DFT results

| Compound | System | Theory | Remark | Reaction energy per molecule (from the uncoated surface and the gas, negative if favourable) [eV] | Work function of the uncoated surface [eV] |
|---|---|---|---|---|---|
| pristine (111) facet of Cu | ordered monolayer of the sulfonic acid C6H6O3S (R-SO3H → RSO3* + ½ H2, R = phenyl), 4.55 molecules/nm², 2 per cell | r²SCAN+rVV10 on rev-vdW-DF2 geometries | not checked against measurements | -1.62 | 4.96 |